DFT results

A Sr-on-Te substitution in paratellurite (TeO$_{2}$) was studied in r²SCAN, where its Bader charge of the Sr atom (defect charge 0) equals 1.68 e and its Bader charge of the Sr atom (defect charge -2) equals 1.65 e.